Simulation summary

| Formula | Space group | Case | Theory | Result |
|---|---|---|---|---|
| Cu2V2Se3S3 | Pm | +0.75% uniaxial strain along [001] | r2SCAN+D3(BJ) | unit-cell parameter a 6.528 Å; b-axis length 3.282 Å; unit-cell edge length c 8.944 Å; ρ_calc 5.243 g/cm3; ⟨dNN⟩ 2.361 Å; distance from sulfur to the closest atom in its first coordination shell 2.305 Å |
| PtAl | R-3m, no. 166 | - | SevenNet-l3i5 (machine-learned potential) | arithmetic mean of the Voigt and Reuss shear moduli 23.14 GPa; VRH-averaged elastic modulus E 66.37 GPa; single-crystal elastic constant C11 170.3 GPa; single-crystal elastic constant C12 152.5 GPa; single-crystal elastic constant C13 141.4 GPa; single-crystal elastic constant C33 362.9 GPa |
| CaTiH6 | R-3m, no. 166 | - | M06-SX | calculated band gap Eg 1.62 eV |
| CsCl-type ScAs | - | - | r2SCAN meta-GGA | ρ_calc 5.133 g/cm3; ⟨dNN⟩ 2.931 Å; unit-cell parameter a 3.385 Å; mean bond length between the As site and its 8 nearest neighbours 2.931 Å |